When TaIr7 in Fm-3m is calculated with r2SCAN, the average frequency weighted by the Ta partial VDOS is 142 cm-1 and the average frequency weighted by the Ir partial VDOS is 142 cm-1. When AgP2O6 in Cmcm is calculated with r2SCAN, the average frequency weighted by the Ag partial VDOS is 140 cm-1, the average frequency weighted by the P partial VDOS is 619 cm-1 and the average frequency weighted by the O partial VDOS is 520 cm-1. We ran r2SCAN+rVV10 on 1T-rhodium ditelluride and found that its average frequency weighted by the Rh partial VDOS is 153 cm-1 and its average frequency weighted by the Te partial VDOS is 115 cm-1. When La3YS6 in R-3 is calculated with r2SCAN+rVV10, the average frequency weighted by the La partial VDOS is 111 cm-1, the average frequency weighted by the Y partial VDOS is 150 cm-1 and the average frequency weighted by the S partial VDOS is 213 cm-1. When Fe2PdO5 in C2/c is calculated with r2SCAN+U, the average frequency weighted by the Fe partial VDOS is 248 cm-1, the average frequency weighted by the Pd partial VDOS is 264 cm-1 and the average frequency weighted by the O partial VDOS is 456 cm-1. We ran r2SCAN+rVV10 on LaAsTe in Pnma and found that its average phonon frequency is 118 cm-1, its first-moment Debye temperature is 227 K, its maximum phonon gap is 0 cm-1, its ZPVE is 22.0 meV/atom and its gravimetric heat capacity at constant volume (298 K) is 0.213 kJ/(kg K). When W3MoTe6Se2 in P-6m2 is calculated with r2SCAN+rVV10, the average phonon frequency is 157 cm-1, the first-moment Debye temperature is 302 K, the maximum phonon gap is 0 cm-1, the ZPVE is 29.3 meV/atom and the gravimetric heat capacity at constant volume (298 K) is 0.180 kJ/(kg K). When ZnNiPt2O6 in Cmmm is calculated with r2SCAN+U, the average frequency weighted by the Zn partial VDOS is 151 cm-1, the average frequency weighted by the Ni partial VDOS is 294 cm-1, the average frequency weighted by the Pt partial VDOS is 207 cm-1 and the average frequency weighted by the O partial VDOS is 530 cm-1. When NbIrSn in F-43m is calculated with r2SCAN, the average frequency weighted by the Nb partial VDOS is 197 cm-1, the average frequency weighted by the Ir partial VDOS is 141 cm-1 and the average frequency weighted by the Sn partial VDOS is 161 cm-1. When o-holmium manganite is calculated with r2SCAN+U, the average frequency weighted by the Ho partial VDOS is 132 cm-1, the average frequency weighted by the Mn partial VDOS is 293 cm-1 and the average frequency weighted by the O partial VDOS is 422 cm-1. When CdBeTe2 in Pna21 is calculated with r2SCAN+rVV10, the average frequency weighted by the Cd partial VDOS is 98 cm-1, the average frequency weighted by the Be partial VDOS is 417 cm-1 and the average frequency weighted by the Te partial VDOS is 113 cm-1. When ZrMnSi in Pnma is calculated with r2SCAN, the average phonon frequency is 234 cm-1, the first-moment Debye temperature is 449 K, the maximum phonon gap is 58 cm-1, the ZPVE is 43.6 meV/atom and the gravimetric heat capacity at constant volume (298 K) is 0.382 kJ/(kg K).